Computed values

When I4/mmm Ca2ZnN2(001) on Fm-3m K2SnCl6(100) is calculated with r2SCAN+rVV10 with HSE06 band edges, the valence-band edge of Ca₂ZnN₂ above that of K₂SnCl₆ is 3.07 eV and the conduction-band edge of Ca₂ZnN₂ above that of K₂SnCl₆ is 0.97 eV. We ran r2SCAN+rVV10 with HSE06 band edges on tetragonal SnO₂(110) covered by tetragonal InGaSb₂(100) [zincblende (110)] and found that its valence-band edge of InGaSb₂ above that of SnO₂ is 3.07 eV and its conduction-band edge of InGaSb₂ above that of SnO₂ is 0.33 eV. When cubic ZnSe(111)A covered by orthorhombic Ca₂Ge(001) is calculated with r2SCAN+rVV10 with HSE06 band edges, the valence-band edge of Ca₂Ge above that of ZnSe is 1.73 eV and the conduction-band edge of Ca₂Ge above that of ZnSe is 0.09 eV. We ran r2SCAN+rVV10 with HSE06 band edges on P-1 In4Sn3O12(01-1) on P63/mmc MoTe2(0001) and found that its valence-band edge of In₄Sn₃O₁₂ above that of MoTe₂ is -2.53 eV and its conduction-band edge of In₄Sn₃O₁₂ above that of MoTe₂ is -0.95 eV. When monoclinic AlGa₃N₄(010) [wurtzite (11-20)] covered by cubic GaAs(110) is calculated with r2SCAN+rVV10 with HSE06 band edges, the valence-band edge of GaAs above that of AlGa₃N₄ is 1.53 eV and the conduction-band edge of GaAs above that of AlGa₃N₄ is -0.89 eV. When monoclinic Y₂MoO₆(100) covered by orthorhombic GeSe(001) is calculated with r2SCAN+rVV10 with HSE06 band edges, the valence-band edge of GeSe above that of Y₂MoO₆ is 2.63 eV and the conduction-band edge of GeSe above that of Y₂MoO₆ is 0.63 eV. When tetragonal PdSe(110) covered by orthorhombic CaBr₂(100) is calculated with r2SCAN+rVV10 with HSE06 band edges, the valence-band edge of CaBr₂ above that of PdSe is -1.81 eV and the conduction-band edge of CaBr₂ above that of PdSe is 3.16 eV. We ran r2SCAN+rVV10 with dielectric-dependent hybrid r2SCAN band edges on cubic GaAs(100) covered by cubic CdS(100), coincidence cell 2 and found that its valence-band edge of CdS above that of GaAs is -1.41 eV. When tetragonal HgCdTe₂(001) [zincblende (100)] covered by tetragonal CdZnTe₂(001) [zincblende (100)], coincidence cell 2 is calculated with HSE06 (remark: not checked against measurements), the valence-band edge of CdZnTe₂ above that of HgCdTe₂ is -0.11 eV and the conduction-band edge of CdZnTe₂ above that of HgCdTe₂ is 0.97 eV. When cubic BaSnO₃(110) covered by ferroelectric orthorhombic HfO₂(110) is calculated with r2SCAN+rVV10 with HSE06 band edges, the valence-band edge of HfO₂ above that of BaSnO₃ is -0.13 eV and the conduction-band edge of HfO₂ above that of BaSnO₃ is 3.33 eV. We ran r2SCAN+rVV10 with HSE06 band edges on rhombohedral MgTiO₃(0001) covered by tetragonal BaAu₂O₄(110) and found that its valence-band edge of BaAu₂O₄ above that of MgTiO₃ is 1.54 eV and its conduction-band edge of BaAu₂O₄ above that of MgTiO₃ is -0.72 eV. We ran r2SCAN+rVV10 with HSE06 band edges on tetragonal AlInAs₂(100) [zincblende (110)] covered by tetragonal AlGaAs₂(100) [zincblende (110)] (remark: not checked against measurements) and found that its valence-band edge of AlGaAs₂ above that of AlInAs₂ is -0.14 eV and its conduction-band edge of AlGaAs₂ above that of AlInAs₂ is 0.22 eV. We ran r2SCAN+rVV10 with HSE06 band edges on cubic AlP(110) covered by cubic SrTiO₃(110) and found that its valence-band edge of SrTiO₃ above that of AlP is -2.91 eV and its conduction-band edge of SrTiO₃ above that of AlP is -1.84 eV. We ran r2SCAN+rVV10 with HSE06 band edges on α-Bi₂Ti₄O₁₁(100) covered by tetragonal Na₂HgO₂(001) and found that its valence-band edge of Na₂HgO₂ above that of Bi₂Ti₄O₁₁ is 1.31 eV and its conduction-band edge of Na₂HgO₂ above that of Bi₂Ti₄O₁₁ is 0.55 eV. When orthorhombic CuSbS₂(001) covered by cubic AlP(100) is calculated with r2SCAN+rVV10 with HSE06 band edges, the valence-band edge of AlP above that of CuSbS₂ is -0.23 eV and the conduction-band edge of AlP above that of CuSbS₂ is 0.39 eV. We ran r2SCAN+rVV10 with HSE06 band edges on P63mc CdS(10-10) on P-1 Fe3Al2Si3(001) and found that its valence-band edge of CdS above that of Fe₃Al₂Si₃ is -1.83 eV and its conduction-band edge of CdS above that of Fe₃Al₂Si₃ is -0.64 eV.